Cd6Se2Te3S (C2)
functional: r2SCAN
lowest optical phonon at the zone centre (negative if imaginary): -34.73 cm⁻¹

AgMo$_4$TaW$_2$ (P4/mmm)
functional: HSE06
density of states within about 0.2 eV of the Fermi level: 0.497 states/eV per atom

AuPt$_2$Zn (I-4m2), -2% biaxial strain in the (001) plane
functional: r2SCAN
density of states within about 0.2 eV of the Fermi level: 0.604 states/eV per atom
mean Fermi velocity: 4.393 10⁵ m/s
energy relative to the unstrained cell: 5.858 meV/atom
mean in-plane stress, positive in tension: -3.161 GPa

Al$_4$GaInN$_3$P$_3$ (Cm), +3% uniaxial strain along [100]
functional: r2SCAN0+SOC
volume: 15.8 Å³ per atom

NiPt$_3$Ta$_6$ (Amm2), +1.5% biaxial strain in the (100) plane
functional: mBEEF
volume: 16.2 Å³ per atom

HfO$_8$Zn$_6$ (Fm-3m)
functional: WC
mean electron mass: 0.21 electron masses

AuV (P4/nmm)
functional: PBEsol
density of states within about 0.2 eV of the Fermi level: 1.164 states/eV per atom
mean Fermi velocity: 2.368 10⁵ m/s
spin polarisation near the Fermi level: 10.10 %
largest spin moment on one atom: 0.345 μB

BiO$_5$V (C2/c)
functional: HSE06
calculated smallest direct gap: 2.423 eV

layered perovskite strontium pyroniobate (Cmc2$_1$)
functional: HSE06
calculated band gap: 4.24 eV
experimental value: band gap = 3.9 eV (layered perovskite)

PF3 (Ama2), at 0.5 GPa
functional: r2SCAN+D3(BJ)-ATM
volume: 16.3 Å³ per atom

La4Au2Zn5Ag (Fmm2)
functional: HSE03
remark: doubtful: the cell and its end members may not have kept one structure
energy of mixing from La2AuAg3 and La2AuZn3 in the Pmm2 structure: -5.908 meV/atom

CsRb2TlCl6 (R3)
functional: HISS
remark: doubtful
hole mass (harmonic mean over directions): 2.332 m_e